{"formula": "Se5Te", "sg": "C2", "case": "p-type conduction", "xc": "r2SCAN with spin–orbit coupling", "remark": "The undoped crystal's own electrons and holes change the coefficient by 10 μV/K or more up to 10¹⁸ per cm³ at 900 K, and the second set's often at heavier doping and lower temperature too. Those values hang on the gap, and on giving electrons and holes the same relaxation time. r2SCAN usually makes a gap too narrow. HSE06 gives these bands a gap of 1.28 eV", "Seebeck coefficient at 600 K (doping 1e+18 per cm³) [μV/K]": 676, "Seebeck coefficient at 600 K (doping 1e+19 per cm³) [μV/K]": 479, "Seebeck coefficient at 600 K (doping 1e+20 per cm³) [μV/K]": 283, "Seebeck coefficient at 600 K (doping 1e+21 per cm³) [μV/K]": 97}
{"formula": "orthorhombic LaO4Ta", "case": "p-type conduction", "xc": "HSE06 with spin–orbit coupling", "Seebeck coefficient at 600 K (doping 1e+18 per cm³) [μV/K]": 801, "Seebeck coefficient at 600 K (doping 1e+19 per cm³) [μV/K]": 603, "Seebeck coefficient at 600 K (doping 1e+20 per cm³) [μV/K]": 405, "Seebeck coefficient at 600 K (doping 1e+21 per cm³) [μV/K]": 208}
{"formula": "Tm(HCO2)3", "sg": "R3m", "case": "p-type conduction", "xc": "HSE06", "Seebeck coefficient at 600 K (doping 1e+18 per cm³) [μV/K]": 832, "Seebeck coefficient at 600 K (doping 1e+19 per cm³) [μV/K]": 633, "Seebeck coefficient at 600 K (doping 1e+20 per cm³) [μV/K]": 435, "Seebeck coefficient at 600 K (doping 1e+21 per cm³) [μV/K]": 235}
{"formula": "N2OZr2", "sg": "P1", "case": "conduction electrons", "xc": "r2SCAN with spin–orbit coupling", "Seebeck coefficient at 600 K (doping 1e+18 per cm³) [μV/K]": -531, "Seebeck coefficient at 600 K (doping 1e+19 per cm³) [μV/K]": -334, "Seebeck coefficient at 600 K (doping 1e+20 per cm³) [μV/K]": -153, "Seebeck coefficient at 600 K (doping 1e+21 per cm³) [μV/K]": -34}
{"formula": "K2PdBr4", "sg": "P4/mmm", "case": "electrons", "xc": "r2SCAN with spin–orbit coupling", "Seebeck coefficient at 600 K (doping 1e+18 per cm³) [μV/K]": -619, "Seebeck coefficient at 600 K (doping 1e+19 per cm³) [μV/K]": -422, "Seebeck coefficient at 600 K (doping 1e+20 per cm³) [μV/K]": -231, "Seebeck coefficient at 600 K (doping 1e+21 per cm³) [μV/K]": -73}
{"formula": "AuCuGa2S4", "sg": "I-4", "case": "conduction electrons", "xc": "r2SCAN with spin–orbit coupling", "remark": "The undoped crystal's own electrons and holes change the coefficient by 10 μV/K or more up to 10¹⁸ per cm³ at 900 K, and the second set's often at heavier doping and lower temperature too. Those values hang on the gap, and on giving electrons and holes the same relaxation time. r2SCAN usually makes a gap too narrow. HSE06 gives these bands a gap of 1.59 eV", "Seebeck coefficient at 600 K (doping 1e+18 per cm³) [μV/K]": -335, "Seebeck coefficient at 600 K (doping 1e+19 per cm³) [μV/K]": -157, "Seebeck coefficient at 600 K (doping 1e+20 per cm³) [μV/K]": -52}
{"formula": "Ge5La2Ru3", "sg": "Ibam", "case": "conduction electrons", "xc": "r2SCAN with spin–orbit coupling", "remark": "The undoped crystal's own electrons and holes change the coefficient by 10 μV/K or more up to 10²¹ per cm³ at 300 K, up to 10²¹ at 600 K and up to 10²¹ at 900 K, and the second set's often at heavier doping and lower temperature too. Those values, of which some even have their sign reversed, hang on the overlap, and on giving electrons and holes the same relaxation time. HSE06 gives these bands no gap", "Seebeck coefficient at 600 K (doping 1e+18 per cm³) [μV/K]": 5, "Seebeck coefficient at 600 K (doping 1e+19 per cm³) [μV/K]": 4, "Seebeck coefficient at 600 K (doping 1e+20 per cm³) [μV/K]": 1, "Seebeck coefficient at 600 K (doping 1e+21 per cm³) [μV/K]": -24}
{"formula": "Ag3As2O8Sc", "sg": "C2/m", "case": "p-type conduction", "xc": "r2SCAN with spin–orbit coupling", "remark": "The undoped crystal's own electrons and holes change the coefficient by 10 μV/K or more up to 10¹⁸ per cm³ at 900 K, and the second set's often at heavier doping and lower temperature too. Those values hang on the gap, and on giving electrons and holes the same relaxation time. r2SCAN usually makes a gap too narrow. HSE06 gives these bands a gap of 2.61 eV; The holes are so heavy that they may hop rather than move in bands, which the calculation assumes", "Seebeck coefficient at 600 K (doping 1e+18 per cm³) [μV/K]": 794, "Seebeck coefficient at 600 K (doping 1e+19 per cm³) [μV/K]": 596, "Seebeck coefficient at 600 K (doping 1e+20 per cm³) [μV/K]": 397, "Seebeck coefficient at 600 K (doping 1e+21 per cm³) [μV/K]": 194}
{"formula": "AsSiTe3", "sg": "R-3", "case": "conduction electrons", "xc": "r2SCAN with spin–orbit coupling", "remark": "The undoped crystal's own electrons and holes change the coefficient by 10 μV/K or more up to 10¹⁹ per cm³ at 900 K, and the second set's often at heavier doping and lower temperature too. Those values hang on the gap, and on giving electrons and holes the same relaxation time. r2SCAN usually makes a gap too narrow. HSE06 gives these bands a gap of 0.89 eV", "Seebeck coefficient at 600 K (doping 1e+18 per cm³) [μV/K]": -529, "Seebeck coefficient at 600 K (doping 1e+19 per cm³) [μV/K]": -345, "Seebeck coefficient at 600 K (doping 1e+20 per cm³) [μV/K]": -186, "Seebeck coefficient at 600 K (doping 1e+21 per cm³) [μV/K]": -67}
{"formula": "Ag2F7MgSc", "sg": "Imm2", "case": "p-type conduction", "xc": "r2SCAN with spin–orbit coupling", "remark": "The holes are so heavy that they may hop rather than move in bands, which the calculation assumes", "Seebeck coefficient at 600 K (doping 1e+18 per cm³) [μV/K]": 817, "Seebeck coefficient at 600 K (doping 1e+19 per cm³) [μV/K]": 618, "Seebeck coefficient at 600 K (doping 1e+20 per cm³) [μV/K]": 419, "Seebeck coefficient at 600 K (doping 1e+21 per cm³) [μV/K]": 217}
{"formula": "C2H9NO6P2", "sg": "P-1", "case": "conduction electrons", "xc": "r2SCAN with spin–orbit coupling", "Seebeck coefficient at 600 K (doping 1e+18 per cm³) [μV/K]": -549, "Seebeck coefficient at 600 K (doping 1e+19 per cm³) [μV/K]": -352, "Seebeck coefficient at 600 K (doping 1e+20 per cm³) [μV/K]": -167, "Seebeck coefficient at 600 K (doping 1e+21 per cm³) [μV/K]": -42}
{"formula": "C10H8AgN3O2", "sg": "P2/c", "case": "electrons", "xc": "HSE06 with spin–orbit coupling", "Seebeck coefficient at 600 K (doping 1e+18 per cm³) [μV/K]": -723, "Seebeck coefficient at 600 K (doping 1e+19 per cm³) [μV/K]": -524, "Seebeck coefficient at 600 K (doping 1e+20 per cm³) [μV/K]": -327, "Seebeck coefficient at 600 K (doping 1e+21 per cm³) [μV/K]": -138}
{"formula": "C2H6KN4O4P", "sg": "Fdd2", "case": "conduction electrons", "xc": "HSE06 with spin–orbit coupling", "remark": "The electrons are so heavy that they may hop rather than move in bands, which the calculation assumes", "Seebeck coefficient at 600 K (doping 1e+18 per cm³) [μV/K]": -830, "Seebeck coefficient at 600 K (doping 1e+19 per cm³) [μV/K]": -632, "Seebeck coefficient at 600 K (doping 1e+20 per cm³) [μV/K]": -434, "Seebeck coefficient at 600 K (doping 1e+21 per cm³) [μV/K]": -234}
{"formula": "AgInS5Zn3", "sg": "P1", "case": "p-type conduction", "xc": "r2SCAN with spin–orbit coupling", "Seebeck coefficient at 600 K (doping 1e+18 per cm³) [μV/K]": 666, "Seebeck coefficient at 600 K (doping 1e+19 per cm³) [μV/K]": 468, "Seebeck coefficient at 600 K (doping 1e+20 per cm³) [μV/K]": 277, "Seebeck coefficient at 600 K (doping 1e+21 per cm³) [μV/K]": 114}
{"formula": "ordered Hf0.5Zr0.5O2", "sg": "P2_1/c", "case": "p-type conduction", "xc": "r2SCAN with spin–orbit coupling", "Seebeck coefficient at 600 K (doping 1e+18 per cm³) [μV/K]": 671, "Seebeck coefficient at 600 K (doping 1e+19 per cm³) [μV/K]": 473, "Seebeck coefficient at 600 K (doping 1e+20 per cm³) [μV/K]": 278, "Seebeck coefficient at 600 K (doping 1e+21 per cm³) [μV/K]": 109}
{"formula": "BaF6Hf", "sg": "Cmme", "case": "p-type conduction", "xc": "HSE06 with spin–orbit coupling", "Seebeck coefficient at 600 K (doping 1e+18 per cm³) [μV/K]": 782, "Seebeck coefficient at 600 K (doping 1e+19 per cm³) [μV/K]": 584, "Seebeck coefficient at 600 K (doping 1e+20 per cm³) [μV/K]": 387, "Seebeck coefficient at 600 K (doping 1e+21 per cm³) [μV/K]": 199}